DFT results

When alpha-TiPt (+1% biaxial strain parallel to (001)) is calculated with HSE06 hybrid DFT, the D(E) averaged from about 0.2 eV below to about 0.2 eV above E_F is 0.668 states/eV per atom, the average v_F is 4.264 10⁵ m/s, the energy difference ΔE with respect to the unstrained lattice is 4.029 meV/atom and the average in-plane stress (tensile positive) is 4.019 GPa. We ran vdW-DF2 on tetragonal TaCu₂Al₃ (P4/mmm) and found that its D(E) averaged from about 0.2 eV below to about 0.2 eV above E_F is 0.434 states/eV per atom. We ran vdW-DF-cx on RuPt3Ni2 (P3m1) (on the lattice of RuCo3Ni2) and found that its D(E) averaged from about 0.2 eV below to about 0.2 eV above E_F is 1.352 states/eV per atom, its degree of spin polarisation around E_F is -34.23 % and its highest spin moment of any atom is 0.555 Bohr magnetons. We ran r²SCAN+SOC on cubic V₇Ge (Pm3̄) and found that its D(E) averaged from about 0.2 eV below to about 0.2 eV above E_F is 0.872 states/eV per atom. When tetragonal AgCoPd₂As₂ (P4̄m2) (in the RhCoPd₂As₂ lattice) is calculated with DFT (PBEsol), the D(E) averaged from about 0.2 eV below to about 0.2 eV above E_F is 0.709 states/eV per atom, the degree of spin polarisation around E_F is 9.49 % and the highest spin moment of any atom is 0.666 Bohr magnetons. We ran HSE06 hybrid DFT on tetragonal V₂Ru₃Zn (P4/mmm) (uniaxial ε_[001] = -2.4%, ε_⊥ = 0) (remark: doubtful: the k-mesh, or the interpolation on it, may be too coarse) and found that its D(E) averaged from about 0.2 eV below to about 0.2 eV above E_F is 0.351 states/eV per atom. We ran r²SCAN-L on tetragonal Au₂SbCuIn₂ (P4̄m2) and found that its D(E) averaged from about 0.2 eV below to about 0.2 eV above E_F is 0.334 states/eV per atom. We ran PBEsol+SOC on tetragonal AlZr₂Ti (P4/mmm) and found that its D(E) averaged from about 0.2 eV below to about 0.2 eV above E_F is 1.100 states/eV per atom and its average v_F is 3.193 10⁵ m/s. We ran DFT-LDA on cubic Zr₆RhNi (Pm3̄) and found that its D(E) averaged from about 0.2 eV below to about 0.2 eV above E_F is 1.167 states/eV per atom. When T′-phase lanthanum cuprate (-1.5% biaxial strain parallel to (100)) is calculated with r²SCAN+SOC (remark: doubtful: the cell isn't fully relaxed), the D(E) averaged from about 0.2 eV below to about 0.2 eV above E_F is 0.109 states/eV per atom, the energy difference ΔE with respect to the unstrained lattice is 4.876 meV/atom and the average in-plane stress (tensile positive) is -3.699 GPa. We ran OFR2 on WC-type zirconium monotelluride and found that its D(E) averaged from about 0.2 eV below to about 0.2 eV above E_F is 0.153 states/eV per atom and its average v_F is 2.764 10⁵ m/s. When orthorhombic W₂IrNi (Pmm2) (uniaxial [100] strain of -1.5%) is calculated with DFT (PBEsol), the D(E) averaged from about 0.2 eV below to about 0.2 eV above E_F is 0.644 states/eV per atom, the average v_F is 4.308 10⁵ m/s, the energy difference ΔE with respect to the unstrained lattice is 5.001 meV/atom and the uniaxial stress (tension positive) is -7.661 GPa. We ran mBEEF on tetragonal CsF₂ (I4/mmm) (sheared by +1.8% between the [110] and [001] axes) and found that its D(E) averaged from about 0.2 eV below to about 0.2 eV above E_F is 0.624 states/eV per atom and its average v_F is 3.729 10⁵ m/s. We ran DFT-LDA on cubic Y₃GaN (Pm3̄m) (uniaxial [001] strain of +1.6%) and found that its D(E) averaged from about 0.2 eV below to about 0.2 eV above E_F is 0.346 states/eV per atom, its energy difference ΔE with respect to the unstrained lattice is 3.137 meV/atom and its uniaxial stress (tension positive) is 3.159 GPa. When Ba2Cu2MnO2Se2 (I4/mmm) is calculated with r2SCAN meta-GGA, the D(E) averaged from about 0.2 eV below to about 0.2 eV above E_F is 0.085 states/eV per atom, the degree of spin polarisation around E_F is -30.32 % and the highest spin moment of any atom is 4.212 Bohr magnetons. When Sr2Zn2Al (Immm) is calculated with optB86b-vdW, the D(E) averaged from about 0.2 eV below to about 0.2 eV above E_F is 0.593 states/eV per atom. We ran DFT (PBEsol) on monoclinic Hf₂ZrVN₂ (Pm) and found that its D(E) averaged from about 0.2 eV below to about 0.2 eV above E_F is 0.478 states/eV per atom, its modulus of rigidity (Hill average) is 106.2 GPa, its isotropic Young's modulus in the Voigt–Reuss–Hill (VRH) scheme is 271.5 GPa, its directionally averaged bare plasma frequency is 3.049 eV, its direction-averaged ρλ is 18.71 10⁻¹⁶ Ω m² and its Voigt-Reuss-Hill Poisson ratio ν_VRH is 0.279. When hexagonal LaAu₅ (P6/mmm) is calculated with optB88-vdW, the D(E) averaged from about 0.2 eV below to about 0.2 eV above E_F is 0.539 states/eV per atom. When orthorhombic TaRh₂ (Cmmm) (+0.8% biaxial strain parallel to (001)) is calculated with DFT (PBEsol), the D(E) averaged from about 0.2 eV below to about 0.2 eV above E_F is 0.482 states/eV per atom, the energy difference ΔE with respect to the unstrained lattice is 2.199 meV/atom and the average in-plane stress (tensile positive) is 3.059 GPa. We ran DFT (PBEsol) on LaRu2Ga2 (I4/mmm) and found that its D(E) averaged from about 0.2 eV below to about 0.2 eV above E_F is 0.763 states/eV per atom, its directionally averaged bare plasma frequency is 3.779 eV, its Drude plasma frequency for light polarized in the basal plane is 3.591 eV, its Drude ħω_p (c-axis component) is 4.128 eV, its direction-averaged ρλ is 13.87 10⁻¹⁶ Ω m² and its ab-plane ρ × λ is 14.86 10⁻¹⁶ Ω m². When NbPtSi (P63mc) is calculated with SCAN+rVV10, the D(E) averaged from about 0.2 eV below to about 0.2 eV above E_F is 0.644 states/eV per atom. When tetragonal Au₂AgAl (P4/mmm) (in the Au₂AgZn lattice) is calculated with WC, the D(E) averaged from about 0.2 eV below to about 0.2 eV above E_F is 0.252 states/eV per atom and the average v_F is 10.39 10⁵ m/s. When In2AlNSb2 (P3m1) (at 4 GPa) is calculated with DFT (PBEsol), the D(E) averaged from about 0.2 eV below to about 0.2 eV above E_F is 0.226 states/eV per atom, the directionally averaged bare plasma frequency is 2.440 eV, the Drude plasma frequency for light polarized in the basal plane is 2.720 eV, the Drude ħω_p (c-axis component) is 1.752 eV, the direction-averaged ρλ is 50.32 10⁻¹⁶ Ω m² and the ab-plane ρ × λ is 42.02 10⁻¹⁶ Ω m². We ran BEEF-vdW on trigonal Ta₂Mo₃VC₃ (P3m1) (in the Ta₂Nb₃VC₃ lattice) and found that its D(E) averaged from about 0.2 eV below to about 0.2 eV above E_F is 0.514 states/eV per atom. When cubic AgCu₇ (Fm3̄m) is calculated with DFT (PBEsol), the D(E) averaged from about 0.2 eV below to about 0.2 eV above E_F is 0.317 states/eV per atom, the modulus of rigidity (Hill average) is 59.75 GPa, the isotropic Young's modulus in the Voigt–Reuss–Hill (VRH) scheme is 159.3 GPa, the elastic tensor component C11 is 201.2 GPa, the elastic tensor component C12 is 137.9 GPa and the elastic tensor component C44 is 91.33 GPa. We ran r2SCAN meta-GGA on cubic CaLi₂In (Fm3̄m) (in the CaAu₂In lattice) and found that its D(E) averaged from about 0.2 eV below to about 0.2 eV above E_F is 0.608 states/eV per atom, its average v_F is 4.385 10⁵ m/s, its directionally averaged bare plasma frequency is 4.256 eV and its direction-averaged ρλ is 14.06 10⁻¹⁶ Ω m². When hexagonal LaRh₂Zn₃ (P6/mmm) is calculated with rev-vdW-DF2, the D(E) averaged from about 0.2 eV below to about 0.2 eV above E_F is 0.476 states/eV per atom. When tetragonal YCo₂Sn (I4/mmm) (in the YRh₂Sn lattice) is calculated with DFT (PBEsol), the D(E) averaged from about 0.2 eV below to about 0.2 eV above E_F is 0.849 states/eV per atom, the average v_F is 2.263 10⁵ m/s, the degree of spin polarisation around E_F is 15.00 % and the highest spin moment of any atom is 0.682 Bohr magnetons. We ran HSEsol on rhombohedral Sc₂N (R3̄m) and found that its D(E) averaged from about 0.2 eV below to about 0.2 eV above E_F is 0.552 states/eV per atom, its average v_F is 3.748 10⁵ m/s, its modulus of rigidity (Hill average) is 64.84 GPa, its isotropic Young's modulus in the Voigt–Reuss–Hill (VRH) scheme is 163.4 GPa, its elastic tensor component C11 is 273.4 GPa and its elastic tensor component C12 is 70.36 GPa. We ran revTPSS on hexagonal V₂ZnN (P6₃/mmc) and found that its D(E) averaged from about 0.2 eV below to about 0.2 eV above E_F is 0.658 states/eV per atom. When orthorhombic ordered Mo₀.₅W₁.₅Ta (Amm2) is calculated with TPSS, the D(E) averaged from about 0.2 eV below to about 0.2 eV above E_F is 0.444 states/eV per atom. We ran HSE06 hybrid DFT on rhombohedral CuSnPTe (R3m) (in the CuSnAsTe lattice) and found that its D(E) averaged from about 0.2 eV below to about 0.2 eV above E_F is 0.134 states/eV per atom.